Computed values

hexagonal lanthanum sesquioxide, oxygen divacancy, charge +1, spin 1/2, on the O site with 6 La at a mean 2.73 Å and the O site with 4 La at a mean 2.39 Å, about Cs symmetry, nucleus: La with 6 O at 2.35 to 2.71 Å, with the most spin
functional: PBEsol on HSE06 geometries
remark: hardly checked against measurements for such a metal; the orbital term is left out, and may be large; the isotropic part lacks core polarization
isotropic part of the ¹³⁹La hyperfine tensor: 193 MHz
anisotropic ¹³⁹La hyperfine coupling constant b (A∥ = a + 2b): 22.1 MHz